DFT results

crystal & system & theory & remark & result \\
\hline
rock salt ZnO with Li on 16.7% of the cation sites and Sc on 16.7% of the cation sites & stress-free, one quasi-random Zn32Li8Sc8O48 cell & DFT-LDA & the same calculation in r2SCAN+rVV10 missed its lab check & energy above the wurtzite phase -20.0 meV per formula unit \\
amorphous SiO$_{2}$ with a surface OH density of 4.1 nm⁻² & O atom (in C3H7O2V; bonded to V) of the adsorbed product of the step O-H* + O-VO(OiPr)2* → (O)2VO(OiPr)* + iPrOH (earlier: VO(OiPr)3 binds at O-H and loses OiPr as iPrOH), surface concentration Γ = 0.69 nm⁻² & PBEsol ΔSCF on r²SCAN+rVV10 geometries & not checked against measurements; one small patch, and a learned potential made the glass; the surface is metastable, as it has a lower form; the product may have lower forms & core-level O 1s binding-energy shift (relative to O bonded to V in gaseous VO(OiPr)3) 0.72 eV \\